{"compound": "wurtzite ZnO doped with 25% Ca on the cation sites", "system": "(0001)-oriented film at +3% biaxial strain, single Zn36Ca12O48 special quasirandom structure, monodomain", "method": "DFT-LDA", "remark": "not checked against measurements", "piezoelectric constant e33 [C/m²]": 2.11, "piezoelectric constant e31 [C/m²]": -0.46, "piezoelectric constant e15 [C/m²]": -0.31, "piezoelectric constant e31,f of a clamped film [C/m²]": -2.14}
{"compound": "ZrO2:(Ge,Ce) in the polar Pca2₁ phase, on 6.25% and 6.25% of cation sites respectively", "system": "no applied stress, random alloy modelled by one Zr28Ge2Ce2O64 SQS, single-domain, axis convention: 1 the longest axis, 3 parallel to P on the fluorite-referenced branch", "method": "DFT (PBEsol)", "remark": "not checked against measurements", "piezoelectric constant e33 [C/m²]": -2.15, "piezoelectric constant e31 [C/m²]": -1.55, "piezoelectric constant e32 [C/m²]": -2.24, "piezoelectric constant e15 [C/m²]": -0.34, "piezoelectric constant e24 [C/m²]": 1.26}
{"compound": "Pca2_1 ZrO2:(Y,Gd) with 3.12% Y and 3.12% Gd on the cation sublattice and 1.56% charge-compensating V_O on the O sublattice", "system": "no applied stress, random alloy modelled by one Zr30YGdO63 SQS, single-domain, axis convention: 1 the longest axis, 3 parallel to P on the fluorite-referenced branch", "method": "HSE06 hybrid DFT", "remark": "not checked against measurements", "piezoelectric constant e33 [C/m²]": -1.27, "piezoelectric constant e31 [C/m²]": -1.65, "piezoelectric constant e32 [C/m²]": -1.69, "piezoelectric constant e15 [C/m²]": -0.27, "piezoelectric constant e24 [C/m²]": 0.61}
{"compound": "K-doped polar orthorhombic HfO2 (Pca2₁) with K on 6.25% of cation sites and charge-compensating vacancies on 4.69% of O sites", "system": "no applied stress, random alloy modelled by one Hf30K2O61 SQS, single-domain, axis convention: 1 the longest axis, 3 parallel to P on the fluorite-referenced branch", "method": "DFT-LDA", "remark": "not checked against measurements; the polar phase is strongly distorted", "piezoelectric constant e33 [C/m²]": -1.12, "piezoelectric constant e31 [C/m²]": -0.51, "piezoelectric constant e32 [C/m²]": -1.11, "piezoelectric constant e15 [C/m²]": 0.05, "piezoelectric constant e24 [C/m²]": 0.54}